## W₈Mo [I4/mmm], Nᵢ×, in the tungsten-rich limit, using a cell of 27 atoms
optB88-vdW results
remark: doubtful: it includes the strain energy of another functional's geometry
E_f: 1.2 eV